Computed values

[rev-vdW-DF2] stack of two oppositely oriented ZrSe2 monolayers halfway between the AbC AcB and AbC BaC arrangements, -4% in-plane biaxial strain, sites labeled bottom to top, uppercase for anions and lowercase for cations (remark: not checked against measurements; rough, as the gap is nearly or fully closed; sensitive to the choice of valence shells): energy difference relative to the AbC AcB stacking configuration = 12.15 meV per unit cell, interlayer separation measured between the facing planes of atoms = 3.125 Å
[r2SCAN+rVV10] antiparallel bilayer of PtSe2 with its upper layer shifted 1/6 of the cell's long diagonal from AbC CbA stacking, at -2% biaxial strain, sites lettered from the bottom, anions in capitals, AbC AcB is at 1/3 (remark: not checked against measurements): energy difference relative to the AbC AcB stacking configuration = 62.55 meV per unit cell, interlayer separation measured between the facing planes of atoms = 3.548 Å, electrostatic potential of the top vacuum region relative to the bottom one = 10.0 mV
[rev-vdW-DF2] antiparallel bilayer PtS2 with eclipsed interfacial anions (AbC CbA stacking), bottom-up stacking notation, uppercase anions (remark: not checked against measurements; sensitive to the choice of valence shells): energy difference relative to the AbC AcB stacking configuration = 107.45 meV per unit cell, interlayer separation measured between the facing planes of atoms = 3.660 Å
[HSE06-D3(BJ) on r2SCAN+rVV10 geometries] stack of two oppositely oriented SnS2 monolayers halfway between the AbC AcB and AbC BaC arrangements, bottom-up stacking notation, uppercase anions (remark: not checked against measurements; sensitive to the layer spacing, which this method didn't relax): energy difference relative to the AbC AcB stacking configuration = 24.77 meV per unit cell
[HSE06-D3(BJ) on r2SCAN+rVV10 geometries] stack of two oppositely oriented SnSe2 monolayers halfway between the AbC AcB and AbC BaC arrangements, bottom-up stacking notation, uppercase anions (remark: not checked against measurements; sensitive to the layer spacing, which this method didn't relax): energy difference relative to the AbC AcB stacking configuration = 31.41 meV per unit cell
[r2SCAN+rVV10] antiparallel bilayer of HfSe2 on ZrSe2 with its upper layer shifted 1/6 of the cell's long diagonal from AbC CbA stacking, sites lettered from the bottom, anions in capitals, strained to a common lattice, AbC AcB is at 1/3 (remark: not checked against measurements): energy difference relative to the AbC AcB stacking configuration = 42.24 meV per unit cell, interlayer separation measured between the facing planes of atoms = 3.479 Å, electrostatic potential of the top vacuum region relative to the bottom one = 48.1 mV
[r2SCAN+rVV10] antiparallel bilayer of HfSe2 with its upper layer shifted 5/12 of the cell's long diagonal from AbC CbA stacking, at -2% biaxial strain, sites lettered from the bottom, anions in capitals, AbC AcB is at 1/3 (remark: not checked against measurements): energy difference relative to the AbC AcB stacking configuration = 7.04 meV per unit cell, interlayer separation measured between the facing planes of atoms = 3.237 Å, electrostatic potential of the top vacuum region relative to the bottom one = 49.0 mV
[r2SCAN+rVV10] antiparallel bilayer of PtSe2 on SnS2 midway between AbC AcB and AbC BaC stacking, stacking sequence read from the bottom up, capital letters denote anions, lattice-matched by strain (remark: not checked against measurements): energy difference relative to the AbC AcB stacking configuration = 21.56 meV per unit cell, interlayer separation measured between the facing planes of atoms = 3.209 Å, electrostatic potential of the top vacuum region relative to the bottom one = -41.1 mV
[optB86b-vdW] stack of two oppositely oriented HfS2 monolayers halfway between the AbC AcB and AbC BaC arrangements, -4% in-plane biaxial strain, sites labeled bottom to top, uppercase for anions and lowercase for cations (remark: not checked against measurements; sensitive to the choice of valence shells): energy difference relative to the AbC AcB stacking configuration = 10.78 meV per unit cell, interlayer separation measured between the facing planes of atoms = 3.077 Å
[r2SCAN+rVV10] antiparallel bilayer of SnS2 on HfS2 midway between AbC AcB and AbC BaC stacking, stacking sequence read from the bottom up, capital letters denote anions, lattice-matched by strain (remark: not checked against measurements): energy difference relative to the AbC AcB stacking configuration = 18.26 meV per unit cell, interlayer separation measured between the facing planes of atoms = 3.186 Å, electrostatic potential of the top vacuum region relative to the bottom one = 8.2 mV